Simulation summary

We ran HSE06 on P on Si's site next to a vacancy of Si in 3C-SiC [F-43m] (3C polytype, charge -1, spin 1, about Cs symmetry) and found that its net spin on all the C atoms is 1.92 electrons, its net spin on all the P atoms is 0.00 electrons and its net spin on all the Si atoms is 0.08 electrons.